Relaxed structures from a DFT study of a Ga vacancy near the interface of SiO2 on the polar faces of GaN

They can include metastable forms and reference structures, such as a clean host or a free molecule. Learned potentials proposed many of the starting structures, and made any amorphous part.

A periodic cell (Ga78H6N75O73Si33, net moment 1 μB), relaxed in r2SCAN:
265
Lattice="11.4786 0 0 -0.4415 11.4701 0 0.483 -0.349 25.1699" pbc="T T T"
N 2.288 8.855 0.434
N 8.441 7.21 0.504
N 4.576 11.12 0.607
N 9.36 4.188 0.694
N 6.231 4.888 0.746
N 3.206 5.74 0.715
N 0.1 6.487 0.711
N 5.395 8.017 0.686
N 1.873 0.465 0.847
N 0.997 3.471 0.843
N 10.695 9.573 0.818
N 7.704 10.361 0.841
N 10.298 1.196 0.906
N 7.177 1.931 0.9
N 4.091 2.729 0.972
Ga 10.233 7.746 1.238
Ga 4.056 9.353 1.224
Ga 11.105 4.738 1.345
Ga 7.996 5.44 1.266
Ga 1.865 7.07 1.257
Ga 7.18 8.555 1.324
Ga 1.015 10.093 1.321
Ga 6.74 0.118 1.39
Ga 3.701 0.889 1.359
Ga 8.958 2.436 1.435
Ga 2.746 4.006 1.443
Ga 4.979 6.21 1.376
Ga 0.55 1.707 1.502
Ga 5.861 3.194 1.53
Ga 9.438 10.895 1.492
N 1.875 7.049 3.246
N 10.227 7.785 3.225
N 4.071 9.316 3.219
N 6.732 0.123 3.348
N 3.661 0.894 3.339
N 11.126 4.715 3.302
N 8.039 5.5 3.256
N 4.962 6.264 3.314
N 7.172 8.542 3.277
N 1.006 10.066 3.28
N 0.569 1.676 3.422
N 8.932 2.438 3.388
N 5.847 3.197 3.444
N 2.746 3.989 3.373
N 9.401 10.849 3.416
Ga 0.102 6.524 3.85
Ga 8.488 7.266 3.93
Ga 5.395 8.054 3.925
Ga 10.728 9.543 3.942
Ga 1.896 0.369 3.972
Ga 10.272 1.173 4.023
Ga 7.169 1.903 4.011
Ga 4.06 2.687 4.012
Ga 0.984 3.475 3.994
Ga 9.355 4.241 3.956
Ga 6.29 5.006 3.986
Ga 3.183 5.792 3.975
Ga 2.329 8.802 3.958
Ga 7.619 10.32 3.971
Ga 4.523 11.076 3.968
N 11.334 6.443 5.786
N 1.879 0.372 5.927
N 7.157 1.916 5.948
N 0.986 3.449 5.929
N 9.346 4.232 5.91
N 6.297 5.005 5.934
N 3.31 5.682 5.879
N 8.48 7.28 5.897
N 5.424 8.053 5.898
N 2.377 8.942 5.871
N 10.732 9.563 5.898
N 7.627 10.327 5.929
N 4.543 11.09 5.932
N 10.273 1.164 5.971
N 4.058 2.689 5.963
Ga 8.919 2.441 6.54
Ga 11.128 4.674 6.545
Ga 9.403 10.825 6.548
Ga 6.745 0.128 6.573
Ga 3.639 0.881 6.559
Ga 0.585 1.66 6.57
Ga 5.839 3.22 6.557
Ga 2.723 4.006 6.577
Ga 8.043 5.509 6.591
Ga 4.97 6.29 6.588
Ga 10.228 7.831 6.552
Ga 7.171 8.555 6.574
Ga 4.103 9.292 6.583
Ga 1.003 10.052 6.589
N 6.766 0.134 8.532
N 3.641 0.891 8.514
N 0.603 1.663 8.528
N 8.918 2.445 8.468
N 5.843 3.222 8.507
N 2.716 3.995 8.512
N 11.136 4.696 8.475
N 5.003 6.269 8.549
N 10.255 7.8 8.491
N 7.196 8.554 8.541
N 9.433 10.805 8.5
N 8.036 5.504 8.557
N 1.941 7.035 8.571
N 4.139 9.314 8.557
N 1.011 10.091 8.563
Ga 0.148 6.51 8.945
Ga 10.266 1.167 9.022
Ga 7.162 1.942 9.137
Ga 4.051 2.715 9.069
Ga 9.366 4.21 9.132
Ga 2.348 8.813 9.132
Ga 4.549 11.128 9.133
Ga 1.905 0.393 9.233
Ga 0.979 3.449 9.197
Ga 6.27 4.975 9.243
Ga 3.239 5.749 9.176
Ga 8.505 7.279 9.202
Ga 5.462 8.024 9.22
Ga 10.749 9.542 9.217
Ga 7.674 10.337 9.175
N 0.237 6.519 10.832
N 10.235 1.179 10.9
N 3.992 2.753 10.955
N 7.13 1.952 11.087
N 9.362 4.2 11.069
N 3.238 5.756 11.111
N 2.381 8.802 11.096
N 7.745 10.362 11.124
N 4.541 11.148 11.119
N 0.906 3.424 11.217
N 8.515 7.266 11.177
N 5.492 8.047 11.241
N 1.931 0.405 11.292
N 6.225 4.949 11.257
N 10.796 9.484 11.255
Ga 4.136 9.338 11.494
Ga 11.114 4.839 11.588
Ga 6.804 0.156 11.71
Ga 3.752 1.042 11.747
Ga 0.435 1.568 11.716
Ga 8.925 2.412 11.672
Ga 5.725 3.114 11.733
Ga 10.36 7.593 11.656
Ga 9.54 10.903 11.687
Ga 2.725 3.991 11.801
Ga 8.024 5.445 11.768
Ga 1.903 6.998 11.77
Ga 7.279 8.614 11.897
Ga 1.103 10.033 11.923
Ga 4.926 6.261 11.964
O 10.647 6.051 13.033
O 10.969 0.328 13.192
O 4.892 2.04 13.213
H 2.733 3.929 13.325
H 1.667 6.935 13.277
O 8.944 1.99 13.437
O 6.659 -0.164 13.452
O 8.201 5.308 13.558
O 7.419 8.935 13.691
O 1.477 9.781 13.671
O 4.826 6.361 13.79
Si 9.627 5.585 14.23
Si 9.833 0.93 14.259
Si 7.087 10.355 14.412
Si 4.978 2.426 14.814
O 8.513 11.12 14.755
O 6.079 3.639 14.862
O 10.169 4.254 14.942
O 3.191 8.084 14.877
Si 2.405 9.498 14.943
O 3.561 10.651 14.964
Si 3.951 6.675 15.112
O 3.532 2.92 15.341
O 2.83 5.494 15.315
O 9.649 6.832 15.263
O 10.594 1.685 15.47
O 5.453 1.203 15.748
O 1.001 3.501 15.674
O 6.116 10.238 15.719
Si 10.912 3.212 15.927
Si 2.509 4.03 15.928
O 7.389 5.852 16.018
Si 4.754 11.084 15.983
Si 6.796 4.324 16.15
O 1.561 9.546 16.308
Si 8.542 6.952 16.425
O 4.8 6.797 16.529
O 8.211 8.53 16.641
O 7.923 3.305 16.69
O 10.524 9.878 16.853
O 5.639 4.452 17.285
O 10.368 3.368 17.463
O 2.631 4.125 17.514
Si 0.514 9.587 17.51
Si 9.041 9.657 17.481
O 4.244 10.805 17.492
O 8.13 10.981 17.671
Si 5.286 5.944 17.844
O 9.137 6.477 17.853
Si 8.836 3.213 18.036
O 0.528 8.163 18.305
O 0.939 10.789 18.531
O 6.62 6.441 18.671
O 8.59 1.827 18.813
Si 2.765 4.875 18.919
O 4.08 5.83 18.908
Si 4.894 -0.178 19.023
Si 8.028 0.324 18.982
Si 8.152 5.981 19.048
O 9.386 9.197 19.003
O 6.438 0.277 19.137
O 8.37 4.372 19.079
O 1.476 5.807 19.216
O 4.007 1.158 19.282
Si 1.001 7.304 19.601
O 2.933 3.663 19.955
O 4.048 10.046 20.007
Si 1.213 -0.132 20.055
O 2.272 8.063 20.244
O 1.65 1.415 20.261
Si 3.136 2.102 20.283
O 8.168 11.089 20.329
O 8.611 6.631 20.445
Si 9.446 10.107 20.353
O 10.715 11.097 20.475
O 11.241 7.136 20.655
Si 2.886 9.388 20.945
O 1.709 10.493 21.059
Si 9.776 7.369 21.296
O 9.489 8.956 21.473
O 3.952 2.188 21.672
O 5.339 0.031 22.333
O 3.248 8.936 22.471
Si 4.824 1.47 22.807
O 9.655 6.754 22.817
O 5.725 8.957 23.407
O 4.909 4.465 23.503
O 11.049 4.589 23.537
O 1.12 7.644 23.497
O 6.039 2.231 23.575
O 9.768 2.226 23.609
O 8.35 4.412 23.624
O 2.316 5.037 23.555
O 6.963 6.562 23.648
O 1.111 1.187 23.727
O 7.775 -0.246 23.801
O 4.265 6.906 23.796
O 8.313 8.637 23.821
Si 2.284 8.701 23.775
Ga 5.588 10.696 23.784
O 9.9 10.654 23.82
Ga 0.752 5.897 23.918
Si 8.518 7.051 23.932
O 1.629 10.197 23.869
O 3.689 1.03 23.951
Si 9.777 3.765 24.039
Ga 6.592 4 23.967
Ga 10.845 0.894 24.101
Si 3.765 5.378 24.087
Si 5.724 7.556 24.085
Si 8.433 10.171 24.239
Si 2.301 0.275 24.256
H 7.627 1.55 25.044
H 1.498 3.062 24.99
H 11.126 9.352 24.971
H 4.651 2.402 25.126

A periodic cell (Ga78H6N75O73Si33, charge +2, net moment 1 μB), relaxed in r2SCAN:
265
Lattice="11.4786 0 0 -0.4415 11.4701 0 0.483 -0.349 25.1699" pbc="T T T"
N 8.413 7.204 0.496
N 2.27 8.854 0.451
N 4.551 11.113 0.635
N 9.321 4.175 0.71
N 3.178 5.739 0.739
N 0.07 6.482 0.737
N 5.365 8.005 0.715
N 6.192 4.889 0.766
N 10.685 9.573 0.838
N 7.685 10.351 0.85
N 1.853 0.45 0.877
N 10.277 1.192 0.919
N 7.145 1.924 0.909
N 0.985 3.465 0.88
N 4.053 2.738 1.008
Ga 1.847 7.075 1.218
Ga 10.188 7.751 1.187
Ga 4.032 9.349 1.237
Ga 11.068 4.715 1.304
Ga 7.959 5.437 1.253
Ga 7.155 8.55 1.314
Ga 1.008 10.08 1.34
Ga 6.719 0.108 1.389
Ga 3.681 0.889 1.363
Ga 8.926 2.419 1.434
Ga 4.945 6.206 1.402
Ga 0.528 1.693 1.509
Ga 5.834 3.188 1.533
Ga 2.725 4.023 1.487
Ga 9.415 10.892 1.489
N 10.18 7.787 3.224
N 11.085 4.697 3.317
N 7.996 5.494 3.256
N 1.824 7.04 3.253
N 7.149 8.538 3.276
N 4.027 9.301 3.274
N 1.01 10.034 3.332
N 6.709 0.109 3.357
N 3.641 0.902 3.359
N 0.557 1.669 3.441
N 8.905 2.421 3.394
N 2.725 4.029 3.442
N 4.904 6.265 3.368
N 9.391 10.837 3.422
N 5.821 3.191 3.454
Ga 0.037 6.51 3.636
Ga 9.297 4.225 3.943
Ga 8.442 7.253 3.92
Ga 5.386 8.059 3.936
Ga 10.71 9.536 3.938
Ga 1.887 0.359 3.979
Ga 10.253 1.164 4.02
Ga 7.139 1.891 4.011
Ga 4.039 2.694 4.024
Ga 0.96 3.467 3.998
Ga 6.25 4.998 3.986
Ga 3.128 5.834 4.019
Ga 2.306 8.75 3.989
Ga 7.603 10.314 3.969
Ga 4.5 11.077 3.972
N 1.884 0.295 5.937
N 0.954 3.48 5.929
N 9.29 4.221 5.896
N 6.222 5.015 5.936
N 8.465 7.251 5.884
N 5.452 8.069 5.904
N 10.75 9.488 5.892
N 7.63 10.326 5.928
N 4.495 11.072 5.94
N 10.274 1.147 5.97
N 7.118 1.907 5.95
N 4 2.755 5.977
N 3.071 6.057 6.061
N 2.381 8.523 6.064
Ga 8.89 2.408 6.542
Ga 10.178 7.783 6.546
Ga 6.727 0.116 6.583
Ga 3.62 0.902 6.578
Ga 0.585 1.628 6.575
Ga 5.811 3.22 6.574
Ga 2.669 4.072 6.6
Ga 11.036 4.621 6.552
Ga 7.989 5.496 6.598
Ga 4.982 6.34 6.621
N 2.062 7.093 6.587
Ga 7.19 8.565 6.59
Ga 4.15 9.285 6.624
Ga 1.002 9.978 6.618
Ga 9.407 10.806 6.553
N 2.012 7.071 8.123
N 11.145 4.705 8.448
N 6.775 0.134 8.533
N 3.648 0.903 8.517
N 0.619 1.661 8.516
N 8.925 2.444 8.46
N 5.844 3.227 8.511
N 2.716 4.025 8.51
N 8.034 5.501 8.546
N 10.279 7.787 8.457
N 7.225 8.557 8.542
N 9.453 10.798 8.492
N 5.029 6.29 8.556
N 4.176 9.324 8.567
N 1.03 10.075 8.559
Ga 0.21 6.521 8.873
Ga 10.276 1.166 9.024
Ga 7.166 1.944 9.149
Ga 4.055 2.727 9.082
Ga 9.362 4.212 9.132
Ga 3.263 5.776 9.139
Ga 2.387 8.809 9.095
Ga 1.92 0.395 9.25
Ga 0.986 3.444 9.204
Ga 8.52 7.268 9.206
Ga 10.761 9.538 9.223
Ga 7.691 10.343 9.189
Ga 4.561 11.147 9.16
Ga 6.277 4.972 9.264
Ga 5.5 8.038 9.254
N 0.284 6.528 10.749
N 10.249 1.181 10.891
N 4 2.765 10.957
N 3.243 5.786 11.05
N 2.395 8.786 11.031
N 7.14 1.958 11.088
N 9.38 4.207 11.052
N 7.762 10.367 11.126
N 4.547 11.154 11.129
N 0.919 3.427 11.201
N 8.538 7.27 11.16
N 5.51 8.059 11.247
N 10.812 9.48 11.237
N 1.946 0.409 11.28
N 6.236 4.953 11.255
Ga 4.142 9.343 11.504
Ga 11.138 4.855 11.554
Ga 10.392 7.582 11.632
Ga 6.82 0.162 11.728
Ga 0.443 1.562 11.731
Ga 8.941 2.417 11.673
Ga 9.556 10.907 11.697
Ga 3.767 1.056 11.777
Ga 5.736 3.118 11.753
Ga 2.737 4.016 11.782
Ga 8.04 5.451 11.765
Ga 1.916 7.004 11.753
Ga 7.303 8.619 11.911
Ga 1.123 10.03 11.897
Ga 4.934 6.269 11.957
O 10.673 6.08 12.98
O 10.995 0.337 13.178
O 4.904 2.03 13.205
H 2.764 4.018 13.305
H 1.674 6.941 13.253
O 8.953 1.978 13.424
O 8.243 5.311 13.539
O 6.226 11.282 13.456
O 1.558 9.783 13.62
O 7.442 8.924 13.697
O 4.828 6.343 13.768
Si 9.671 5.596 14.207
Si 9.85 0.931 14.259
Si 7.107 10.344 14.425
O 8.54 11.111 14.732
Si 5.002 2.428 14.816
O 6.108 3.638 14.829
O 3.217 8.081 14.844
O 10.234 4.254 14.878
Si 2.441 9.498 14.932
O 3.591 10.652 14.97
Si 3.967 6.672 15.105
O 9.692 6.833 15.243
O 3.555 2.93 15.316
O 2.845 5.497 15.313
O 10.615 1.691 15.454
O 5.48 1.207 15.744
O 1.034 3.492 15.66
O 6.14 10.241 15.731
Si 10.943 3.22 15.906
Si 2.533 4.03 15.929
O 7.425 5.854 15.985
Si 4.777 11.089 15.997
Si 6.825 4.329 16.122
O 1.566 9.537 16.275
Si 8.575 6.952 16.405
O 4.827 6.803 16.507
O 8.244 8.531 16.615
O 7.95 3.306 16.658
O 10.546 9.883 16.854
O 5.661 4.458 17.249
O 10.387 3.391 17.431
O 2.656 4.115 17.513
Si 0.539 9.584 17.499
Si 9.063 9.651 17.475
O 4.261 10.82 17.502
O 8.149 10.973 17.663
Si 5.31 5.945 17.823
O 9.164 6.477 17.834
Si 8.858 3.215 18.01
O 0.552 8.161 18.297
O 0.979 10.781 18.52
O 6.645 6.442 18.645
O 8.62 1.827 18.784
Si 2.79 4.876 18.915
O 4.105 5.83 18.888
Si 4.921 -0.171 19.037
Si 8.055 0.327 18.97
Si 8.174 5.979 19.024
O 9.399 9.183 18.998
O 6.465 0.281 19.141
O 8.386 4.37 19.055
O 1.501 5.808 19.215
O 4.039 1.164 19.317
Si 1.019 7.304 19.594
Si 1.235 -0.131 20.039
O 2.959 3.672 19.961
O 4.074 10.047 20.019
O 1.657 1.42 20.246
Si 3.141 2.109 20.288
O 2.284 8.067 20.25
Si 9.464 10.101 20.341
O 8.197 11.097 20.321
O 8.627 6.623 20.429
O 10.741 11.08 20.465
O 11.261 7.137 20.66
Si 2.897 9.396 20.937
O 1.732 10.509 21.062
Si 9.785 7.369 21.277
O 9.494 8.954 21.473
O 3.913 2.193 21.71
O 5.31 0.036 22.351
O 3.235 8.938 22.48
Si 4.796 1.474 22.828
O 9.644 6.749 22.81
O 4.875 4.452 23.523
O 1.093 7.646 23.532
O 5.695 8.955 23.451
O 6.013 2.225 23.613
O 9.728 2.213 23.632
O 11.027 4.573 23.58
O 2.281 5.025 23.594
O 8.32 4.418 23.652
O 6.933 6.555 23.661
O 7.754 -0.246 23.825
O 1.095 1.199 23.774
O 4.233 6.899 23.822
O 8.287 8.631 23.822
Si 2.264 8.707 23.765
O 9.887 10.643 23.848
Ga 5.567 10.698 23.785
Ga 0.719 5.898 23.899
Si 8.494 7.044 23.908
O 1.6 10.194 23.89
O 3.677 1.02 23.994
Si 9.742 3.753 24.047
Ga 6.561 3.993 23.966
Ga 10.825 0.888 24.097
Si 3.737 5.369 24.099
Si 5.694 7.545 24.102
Si 8.413 10.163 24.239
Si 2.283 0.27 24.276
H 1.511 3.052 25.026
H 11.13 9.371 24.991
H 7.592 1.542 25.052
H 4.593 2.423 25.16

A periodic cell (Ga78H6N75O73Si33, charge +1), relaxed in r2SCAN:
265
Lattice="11.4786 0 0 -0.4415 11.4701 0 0.483 -0.349 25.1699" pbc="T T T"
N 8.411 7.206 0.507
N 2.256 8.841 0.473
N 4.542 11.108 0.642
N 9.325 4.181 0.717
N 0.059 6.479 0.729
N 5.358 8.007 0.723
N 6.184 4.891 0.776
N 3.16 5.749 0.765
N 1.845 0.451 0.883
N 10.273 1.19 0.924
N 7.14 1.925 0.912
N 0.971 3.475 0.898
N 10.678 9.561 0.854
N 7.679 10.352 0.852
N 4.044 2.739 1.013
Ga 10.196 7.732 1.25
Ga 7.955 5.437 1.264
Ga 1.804 7.064 1.292
Ga 7.152 8.549 1.324
Ga 4.018 9.342 1.253
Ga 6.714 0.108 1.397
Ga 3.673 0.889 1.374
Ga 8.924 2.424 1.438
Ga 11.064 4.74 1.366
Ga 4.933 6.208 1.417
Ga 1 10.078 1.356
Ga 0.522 1.701 1.518
Ga 5.827 3.187 1.541
Ga 2.714 4.024 1.503
Ga 9.413 10.887 1.496
N 10.18 7.768 3.248
N 11.073 4.707 3.335
N 7.985 5.491 3.258
N 1.768 7.026 3.315
N 7.139 8.54 3.278
N 4.017 9.298 3.281
N 1.006 10.036 3.341
N 6.703 0.107 3.36
N 3.636 0.902 3.364
N 0.553 1.671 3.446
N 8.898 2.415 3.393
N 4.893 6.267 3.376
N 9.388 10.834 3.425
N 5.814 3.189 3.458
N 2.72 4.029 3.452
Ga 8.434 7.253 3.93
Ga 5.38 8.06 3.946
Ga 10.704 9.522 3.945
Ga 1.879 0.36 3.986
Ga 10.249 1.161 4.025
Ga 7.136 1.89 4.016
Ga 4.032 2.696 4.03
Ga 0.945 3.476 4.006
Ga 9.29 4.22 3.952
Ga 6.244 4.999 3.99
Ga 3.111 5.841 4.034
Ga -0.012 6.496 3.964
Ga 2.294 8.74 4.005
Ga 7.601 10.313 3.973
Ga 4.494 11.076 3.977
N 1.879 0.308 5.942
N 0.94 3.512 5.934
N 9.289 4.218 5.897
N 6.218 5.014 5.936
N 8.461 7.252 5.885
N 5.46 8.077 5.911
N 10.754 9.462 5.894
N 7.634 10.329 5.928
N 4.5 11.081 5.944
N 10.274 1.139 5.971
N 7.124 1.91 5.953
N 3.999 2.758 5.982
N 3.091 6.064 6.073
N 2.401 8.541 6.075
Ga 10.286 7.644 6.447
Ga 8.907 2.423 6.535
Ga 11.054 4.805 6.46
Ga 9.424 10.779 6.543
Ga 6.738 0.12 6.579
Ga 3.618 0.907 6.574
Ga 0.576 1.663 6.562
Ga 5.814 3.221 6.57
Ga 2.663 4.082 6.592
Ga 7.993 5.496 6.581
Ga 4.991 6.345 6.62
N 2.084 7.105 6.598
Ga 7.215 8.558 6.583
Ga 4.161 9.293 6.625
Ga 0.998 9.981 6.608
N 2.035 7.081 8.137
N 11.153 4.727 8.407
N 10.298 7.777 8.414
N 6.783 0.14 8.531
N 3.653 0.908 8.516
N 0.622 1.669 8.508
N 8.932 2.447 8.456
N 5.849 3.23 8.509
N 2.724 4.033 8.506
N 8.04 5.503 8.537
N 7.236 8.561 8.539
N 9.46 10.799 8.486
N 5.041 6.295 8.558
N 4.188 9.331 8.573
N 1.038 10.08 8.553
Ga 0.219 6.527 8.866
Ga 10.282 1.167 9.006
Ga 7.177 1.951 9.137
Ga 4.057 2.735 9.072
Ga 9.386 4.222 9.096
Ga 3.272 5.784 9.133
Ga 2.395 8.816 9.089
Ga 1.92 0.4 9.231
Ga 0.977 3.465 9.163
Ga 8.547 7.273 9.17
Ga 5.514 8.041 9.246
Ga 10.764 9.521 9.184
Ga 7.699 10.345 9.177
Ga 4.569 11.155 9.151
Ga 6.29 4.977 9.252
N 0.297 6.534 10.746
N 10.256 1.184 10.879
N 4.006 2.77 10.951
N 9.39 4.212 11.03
N 3.253 5.789 11.049
N 2.404 8.792 11.03
N 7.147 1.962 11.082
N 8.55 7.275 11.141
N 7.768 10.373 11.119
N 4.555 11.16 11.123
N 0.924 3.435 11.176
N 6.244 4.957 11.249
N 5.52 8.062 11.245
N 10.82 9.482 11.217
N 1.95 0.412 11.272
Ga 11.144 4.86 11.534
Ga 4.152 9.347 11.487
Ga 10.401 7.588 11.611
Ga 6.828 0.167 11.717
Ga 0.452 1.575 11.698
Ga 8.95 2.424 11.653
Ga 5.743 3.123 11.738
Ga 8.053 5.456 11.741
Ga 1.925 7.009 11.747
Ga 9.567 10.907 11.674
Ga 3.769 1.059 11.758
Ga 2.737 4.019 11.765
Ga 4.944 6.272 11.947
Ga 7.316 8.621 11.895
Ga 1.126 10.033 11.884
O 10.681 6.076 12.974
O 10.991 0.328 13.168
O 4.902 2.034 13.2
H 1.684 6.943 13.248
H 2.745 4.007 13.291
O 6.669 -0.173 13.449
O 8.962 1.986 13.41
O 8.245 5.317 13.522
O 1.551 9.782 13.616
O 7.44 8.934 13.686
O 4.826 6.34 13.764
Si 9.852 0.931 14.241
Si 9.672 5.597 14.191
Si 7.105 10.353 14.412
O 8.534 11.121 14.734
Si 4.998 2.428 14.806
O 6.106 3.636 14.827
O 3.221 8.085 14.845
O 10.223 4.259 14.883
Si 2.434 9.498 14.925
O 3.581 10.655 14.974
Si 3.968 6.673 15.098
O 9.688 6.834 15.233
O 3.554 2.935 15.316
O 2.841 5.502 15.316
O 10.616 1.691 15.441
O 5.471 1.208 15.743
O 1.029 3.496 15.655
O 6.137 10.244 15.721
Si 10.938 3.219 15.896
Si 2.529 4.033 15.924
O 7.423 5.85 15.979
Si 4.774 11.089 15.992
Si 6.823 4.325 16.117
O 1.562 9.526 16.272
Si 8.575 6.948 16.395
O 4.827 6.801 16.503
O 8.241 8.526 16.613
O 7.946 3.302 16.656
O 10.545 9.878 16.857
O 5.661 4.455 17.247
O 10.385 3.38 17.426
O 2.647 4.116 17.51
Si 0.539 9.576 17.499
Si 9.06 9.646 17.473
O 4.264 10.814 17.502
O 8.146 10.969 17.661
Si 5.31 5.943 17.818
O 9.163 6.472 17.826
Si 8.856 3.211 18.005
O 0.551 8.155 18.3
O 0.984 10.773 18.518
O 6.644 6.439 18.639
O 8.614 1.824 18.781
Si 2.789 4.872 18.913
O 4.105 5.827 18.883
Si 4.919 -0.181 19.038
Si 8.052 0.322 18.97
O 8.388 4.367 19.049
Si 8.175 5.977 19.019
O 9.39 9.177 18.996
O 6.463 0.272 19.144
O 1.502 5.805 19.221
O 4.038 1.156 19.315
Si 1.015 7.3 19.602
Si 1.237 -0.137 20.037
O 2.966 3.665 19.954
O 4.069 10.04 20.022
O 1.656 1.417 20.236
Si 3.142 2.102 20.288
O 2.277 8.068 20.256
Si 9.462 10.095 20.339
O 8.198 11.095 20.319
O 8.625 6.622 20.422
O 10.741 11.073 20.452
O 11.252 7.13 20.659
Si 2.895 9.392 20.952
O 1.732 10.51 21.064
Si 9.778 7.363 21.285
O 9.493 8.95 21.47
O 3.91 2.184 21.709
O 5.305 0.029 22.36
O 3.23 8.934 22.49
Si 4.791 1.468 22.835
O 9.626 6.747 22.811
O 1.095 7.638 23.523
O 5.691 8.95 23.452
O 6.008 2.228 23.606
O 9.731 2.217 23.638
O 4.861 4.453 23.559
O 11.013 4.582 23.559
O 2.275 5.021 23.605
O 8.313 4.411 23.661
O 6.928 6.556 23.672
O 7.744 -0.25 23.825
O 1.09 1.186 23.768
O 4.224 6.9 23.834
O 8.285 8.633 23.822
Si 2.262 8.693 23.785
O 9.878 10.647 23.845
Ga 5.557 10.691 23.801
Ga 0.712 5.893 23.929
Si 8.49 7.046 23.926
O 1.607 10.187 23.899
O 3.67 1.019 23.996
Ga 6.553 3.996 23.987
Ga 10.821 0.888 24.111
Si 9.742 3.758 24.059
Si 3.721 5.374 24.13
Si 5.687 7.544 24.116
Si 8.406 10.164 24.246
Si 2.277 0.264 24.285
H 1.491 3.079 25.043
H 11.125 9.337 25.006
H 7.585 1.543 25.055
H 4.58 2.428 25.165
